Calculated properties

gas-phase dissociation Sn(OH)(OiPr)⁺ → Sn(OiPr)⁺ + OH by ωB97M-V//ωB97X-D3(BJ) (remark: not checked against measurements) -> dissociation energy at 0 K 1.60 eV
O vacancy in amorphous In–Ga–Zn–O with a cation ratio In:Ga:Zn of 2:1:1, 171-atom cell, configuration 5 by HISS + transition-state theory with r²SCAN prefactors (remark: a learned potential made the glass; not checked against measurements) -> log10 of the defect diffusion coefficient in cm²/s at 100 °C, with the Fermi level at the CBM and trapping at charge 0 -32.1, log10 of the defect diffusion coefficient in cm²/s at 200 °C, with the Fermi level at the CBM and trapping at charge 0 -25.6, log10 of the defect diffusion coefficient in cm²/s at 300 °C, with the Fermi level at the CBM and trapping at charge 0 -21.3, log10 of the defect diffusion coefficient in cm²/s at 400 °C, with the Fermi level at the CBM and trapping at charge 0 -18.3
B4 GaN with 2.08% cation deficiency and 2.08% nitrogen deficiency in the form of charge-compensating vacancies, monodomain state, Ga₄₇N₄₇ cell at its equilibrium lattice parameters by DFT-r2SCAN -> stiffness coefficient C11 329 GPa, stiffness coefficient C12 122 GPa, stiffness coefficient C13 88 GPa, stiffness coefficient C33 360 GPa, stiffness coefficient C44 87 GPa
NO adsorbate on hydroxylated rutile SnO₂(110) with surface densities of 4.7 nm⁻² terminal OH and 4.7 nm⁻² bridging OH, molecularly adsorbed at 0.78 per nm² by r²SCAN+rVV10 (remark: the gap nearly closes, so it's sensitive to the cell and method) -> shortest H···N hydrogen-bond distance (surface O-H donor) 2.12 Å, maximum adsorption-induced N–O bond length change -0.004 Å
TaI₅* + AlCl₂* → TaI₄* + AlCl₂I* step on the (110) surface of Al₃Ta with Al termination by harmonic transition-state theory on RPBE//rev-vdW-DF2 (remark: a lower minimum lies just before the saddle) -> log₁₀(k1/s⁻¹), forward step, per site with θ = 1 for each adsorbed reactant, T = 200 °C 11.0, log₁₀(k1/s⁻¹), forward step, per site with θ = 1 for each adsorbed reactant, T = 300 °C 11.2, log₁₀(k1/s⁻¹), forward step, per site with θ = 1 for each adsorbed reactant, T = 400 °C 11.3
OH- and H-passivated Si(100)-2×1 (one of each per dimer, OH lining one side of the row and H the other), Zr atom (bonded to 4 Cl, and to 2 O of the surface) of intact adsorbed ZrCl4, at a coverage of 0.85/nm² by r²SCAN ΔSCF on r²SCAN+rVV10 geometries (remark: its lab check passed, but had no case like this; its calibration, in a metal, may not carry over; less sure, as electrons probably drifted into a level that the hole pulls down; less sure for a transition metal in a compound) -> Zr 3d5/2 binding energy (referenced to the vacuum level of the adsorbate-free surface, calibrated to one measured line) 186.66 eV
bare Cu(111), band of the bend of CH bonded to two C (mixed with the bend of CH bonded to two C and Cu; the 6th highest in wavenumber of 8 such; one mode per cell) at the reacting site after the step aniline → NHPh* + H* (aniline dissociates at a bond to H), 0.9 nm² cell by r²SCAN+rVV10 (remark: not checked against measurements; the product may have lower forms) -> surface-normal component of the infrared intensity per cell 0.3 km/mol
amorphous In-Zn oxide (In:Zn = 2:1), O atom (bonded to 3 In and 1 Zn; 3.90 Å from the defect) at an O vacancy holding two H (charge 0; as two H on metals; the missing O was bonded to 4 In; nearest metals In at 2.1 Å, In at 2.2 Å, In at 2.7 Å, In at 3.0 Å and In at 3.5 Å) by DFT-r2SCAN (remark: such values missed their lab check; a learned potential made the glass; the structure isn't a minimum in HSE06) -> ¹⁷O C_Q -2.85 MHz, electric field gradient asymmetry parameter 0.26
substrate-free HfO₂ film 6 cation layers thick, cut parallel to the (001) plane of the monoclinic P21/c crystal, peroxide-type oxygen adsorption on both sides, 1 O per side per 26 Å² cell by HSE06 on r²SCAN+rVV10 geometries (remark: this method missed its lab check; the k-mesh can miss a band edge) -> average bulk-referenced IP of the two surfaces 8.66 eV
amorphous In-Ga-Zn oxide (In:Ga:Zn = 3:1:2), Ga atom (neighbours O at 1.82, 1.82, 1.85 and 1.88 Å; nearest metal In at 2.81 Å), defect-free, quenched sample 2 by DFT-r2SCAN (remark: not checked against measurements; a learned potential made the glass) -> Ga 1s binding energy shift in the initial-state approximation, relative to the Ga mean in the pristine film 0.11 eV
[Fe(C₃H₄N₂)(H₂O)₅]³⁺(aq) ⇌ [Fe(C₃H₄N₂)(OH)(H₂O)₄]²⁺(aq) + H⁺(aq), ligand, in any protonation state: pyrazole by ωB97M-V/SMD//B3LYP-D4 with no outer waters and a literature proton hydration energy (remark: this method missed its lab check; the method's mean absolute error on like measurements is 4.1 log units) -> pK_a at 25 °C -7.9, standard Gibbs free energy change for the reaction at 25 °C -44.9 kJ mol⁻¹
amorphous Si3N4 with 4.3 NH2 and 4.3 NH per nm², carrying the product of Ru(tmm)(CO)3 → Ru(tmm)(CO)2* + CO, H2 adsorbed, cell footprint 1.16 nm² by rev-vdW-DF2//r²SCAN+rVV10 (remark: not checked against measurements; one patch of a glass that a learned potential made; the slab has a lower form) -> molecular E_ads, negative for exothermic adsorption -0.09 eV
Cr + In system (two neutral atoms in free space), lowest-energy electronic solution found, classical scattering integral over the repulsive part of the pair potential, Cr impact on In at rest, energy as E_lab by scalar-relativistic r²SCAN (remark: not checked against measurements) -> nuclear stopping cross section per target atom at a projectile energy of 145 eV 280 eV Å², nuclear stopping cross section per target atom at a projectile energy of 436 eV 502 eV Å², nuclear stopping cross section per target atom at a projectile energy of 1453 eV 886 eV Å², nuclear stopping cross section per target atom at a projectile energy of 4359 eV 1400 eV Å²
O vacancy near the interface in Hf₀.₅Zr₀.₅O₂/SiO₂/Si(001), 2.8 Å into the amorphous Hf0.5Zr0.5O2 from interface 3, the second interface of SiO2 with Hf0.5Zr0.5O2, at a site bonded to 1 Hf + 3 Zr by HISS (remark: one site in one model; a metastable level in HSE06; the defect moves or rebonds away from this site; a lower structure may be missing; the same calculation in HSE06 missed its lab check) -> (+2/+1) charge transition level above the Si VBM 1.26 eV
substrate-free ZrO₂ film 5 cation layers thick, cut parallel to the (111) plane of the monoclinic P21/c crystal, after adsorption of 4 HF per 49 Å² on each of the two surfaces by LDA on r²SCAN+rVV10 geometries (remark: not checked against measurements) -> surface energy (mean of both faces, relative to the crystal and free HF at 0 K) -1.08 J m⁻², E_rel w.r.t. monoclinic P21/c bulk and HF(g) at 0 K -333.3 meV per cation, energy of adsorption on the initially bare film, per HF (negative when energetically favoured) -2.004 eV
amorphous multicomponent oxide with In, Ga and Zn cations in a mole ratio of 1:4:1, O atom (neighbours Ga at 1.86 Å (which has 4 O), In at 2.12 Å (3 O), In at 2.17 Å (6 O); 3.28 Å from the defect) at an O vacancy (charge +1; the missing O was bonded to 1 In and 2 Ga; nearest metals In at 1.6 Å, Ga at 2.6 Å, Ga at 3.1 Å, Zn at 3.3 Å and Ga at 3.4 Å) by DFT-r2SCAN (remark: a learned potential made the glass; this form is never the stable one in HSE06) -> integrated s spin density within the atom's PAW sphere 0.007 electrons, on-site p spin magnetisation within the PAW radius 0.047 electrons
TiSi₂ [Fddd], point defect Hf_Ti by PBEsol on r²SCAN geometries (remark: not checked against measurements) -> Hf impurity formation energy, referenced to bulk Hf and bulk Ti 0.39 eV
InGaZnO4 [P2/m], Tc on Ga's site, Ga and Zn ordered in rows, charge +3, spin 1/2, about Cs symmetry, nucleus: O with 1 Tc at 1.84 Å and 3 In at 2.34 to 2.38 Å, 1.84 Å from the atom with the most spin by DD-PBE0 on HSE06 geometries -> a_iso(¹⁷O) -4.20 MHz, ¹⁷O anisotropic hfi parameter (A∥ − a)/2 -15.9 MHz, eQV_zz/h at the ¹⁷O nucleus 2.87 MHz, Voronoi spin population of the atom 0.076 electrons
aqueous cleavage of the Sn-O bond of Sn(OH)3-OSn(OH)2CH3 (a cluster model of a tin-oxo resist) by acid hydrolysis with H3O⁺, hydrolysis reaction, 3 additional explicit waters, etchant concentration 1 mol/L by PBE0-D3(BJ)/SMD//B3LYP-D4 (remark: this method missed its lab check; the metal has fewer neighbors than in many solids, so may react far more easily than its film; the metal may hold too few waters; ωB97M-V's barriers on metals are below measured ones; forms with a further bridge, which can be much lower, were left out) -> ΔG‡ at 25 °C (maximum rise in G from the reactants or any prior minimum) 49.7 kJ mol⁻¹, log10 of the Eyring rate constant per bond (s⁻¹) at 25 °C and 1 M etchant 4.1
clean Ru(0001), C atom (in C12H13Ru; bonded to 2 H and 2 C; one of 2 alike) of reacted (benzene)(1,3-cyclohexadiene)ruthenium (split into C12H13Ru (on Ru) and H (on Ru)), at a coverage of 0.99/nm² by r²SCAN ΔSCF on r²SCAN+rVV10 geometries (remark: not checked against measurements; other products may be lower; the hole is probably overscreened in this small cell; a charge-transfer final state, so the main line may lie higher) -> core-level C 1s binding-energy shift (relative to C bonded to 2 H and 2 C in gaseous Ru(C6H6)(chd), after adding the adsorbate-free surface's work function) 0.32 eV, final-state (screening) part of the C 1s shift (relative to C bonded to 2 H and 2 C in gaseous Ru(C6H6)(chd), after adding the adsorbate-free surface's work function) -1.59 eV
gas-phase reaction AsH3 → AsH2 + H by a collision-limit estimate on PBE0-D3(BJ) (remark: not checked against measurements) -> upper bound on log10(k∞/s⁻¹) at 200 °C -16.4, upper bound on log10(k∞/s⁻¹) at 300 °C -10.6, upper bound on log10(k∞/s⁻¹) at 400 °C -6.5
the gas-phase reaction [HfMe4]2 → 2 HfMe4 by CCSD(T)//PBE0-D3(BJ) (remark: not checked against measurements) -> ΔH_298K of dissociation 51.2 kJ mol⁻¹
gas-phase reaction HfCl2(NH2)2 → HfCl2(NH2) + NH2 by a collision-limit estimate on PBE0-D3(BJ) (remark: not checked against measurements) -> upper bound on log10(k∞/s⁻¹) at 200 °C -29.6, upper bound on log10(k∞/s⁻¹) at 300 °C -21.4, upper bound on log10(k∞/s⁻¹) at 400 °C -15.6
4H-SiC [P6₃mc], point defect Be_Si, substitutional site 2b, coordination number 4 with C ligands, mean bond length at the site 1.89 Å by DFT-HSE06 -> dNN(Be–C) at q = 0 1.77 Å, Be off-site displacement, q = 0 0.33 Å, dNN(Be–C) at q = -1 1.81 Å, Be off-site displacement, q = -1 0.23 Å
theta-CuAl₂ [I4/mcm] by RPBE//rev-vdW-DF2 -> enthalpy of formation at 298 K (harmonic approximation) -0.155 eV atom⁻¹
B1 MgO with 4 substitutional Ba on the Mg sublattice per 16-formula-unit supercell, single SQS realization, relaxed to zero stress then held at constant strain, P1 symmetry, a ≤ b ≤ c in the pseudocubic frame, monodomain state at 0 K by DFT-PBEsol (remark: the same calculation in r2SCAN+rVV10 missed its lab check; the rock-salt cell is probably only metastable; the rock-salt cell is partly reconstructed; r2SCAN+rVV10 misses the rise in permittivity seen in real (Be,Mg)O films) -> lowest principal static k-value 13.5, middle eigenvalue of the static dielectric tensor 14.4, largest principal component of the total (electronic + ionic) static dielectric tensor 19.2
InAl7N8 [Cm], interstitial O, an ordered alloy by DD-RSH-CAM (remark: a lower state may be missing; this method missed its lab check) -> (+/0) level relative to the valence band maximum 1.95 eV, donor ionization energy (+/0) 3.28 eV, (0/2−) level relative to the valence band maximum 3.48 eV, (0/2−) level's depth below the conduction band minimum 1.75 eV
Mo deposition on Mo(110) by thermal ALD (first pulse Mo((CH₃)₃CN)2(N(CH₃)₂)2, second pulse CH₃CH(CH₃)OH), doses: 10 Pa for 2 s then 100 Pa for 10 s, with 5 s purges by a mean-field microkinetic model on optB88-vdW//rev-vdW-DF2 (worse than guessing on published processes) (remark: this model missed its lab check; the model has no sink for the precursor's carbon, so any that stays limits growth; saturation is unsure, as dense layers rebuild the surface; no growth of Mo, with solid C favoured; that may be false, as this functional puts deposition too far uphill) -> net per-cycle Mo growth at 100 °C 0.00 atoms/nm², net per-cycle Mo growth at 200 °C 0.00 atoms/nm², net per-cycle Mo growth at 300 °C 0.00 atoms/nm², net per-cycle Mo growth at 400 °C 0.00 atoms/nm²
CuAu-I ordered In₀.₅Ga₀.₅As, point defect Zrᵢ, atomically ordered alloy, minimum-energy site along the migration pathway by DFT-HSE06 (remark: not checked against measurements) -> minimum principal component of the elastic dipole tensor, charge state +2, Fermi level at the valence band maximum (positive for expansion) 8.8 eV, second-largest principal value of the elastic dipole tensor Pij at q = +2 with the Fermi level at the valence band edge (positive sign for expansion) 15.3 eV, highest principal component of the elastic dipole tensor, P_max (charge state +2, Fermi level at the valence band maximum, positive for expansion of the host) 17.5 eV
solid SbCl5, molecular crystal, space group C2221 by rev-vdW-DF2 -> average antimony–chlorine bond length 2.353 Å, minimum intermolecular Cl–Cl distance 3.22 Å, shortest intermolecular Sb···Cl distance 4.35 Å
one added water molecule (whole or as two hydroxyls) in amorphous Ga-Zn oxide (Ga:Zn = 5:1), at a site beside a void where it rests at charge 0 as two hydroxyls, with O bonded to Ga at 1.93 Å, Ga at 2.11 Å, Ga at 2.11 Å, and O bonded to Ga at 1.93 Å, Ga at 1.97 Å by HSE06 (relaxed in HSE06) (remark: a learned potential made the glass; not checked against measurements, and a related check on crystals missed; one site in one model) -> dissociation energy ΔE_diss (intact molecule → two hydroxyls) -0.17 eV
the gas-phase dissociation SnH3(NEt2) → SnH2(NEt2) + H by B2GP-PLYP-D3(BJ)//ωB97X-D3(BJ) (remark: not checked against measurements) -> bond cleavage energy at 0 K 2.92 eV